First-principles data

compound; symmetry; functional; formation energy [eV per atom]
Sn₂CuAu; P3̄m1; PET-OMAD-S (machine-learned potential); -0.15